First-principles data

At the HSE level, the palladium interstitial in stibnite Sb₂S₃ shows a shortest Pd–S bond length, q = +4 of 2.42 Å, a shortest Pd–S bond length, q = +2 of 2.37 Å, a shortest Pd–S bond length, q = 0 of 2.22 Å and a shortest Pd–S bond length, q = -2 of 2.44 Å.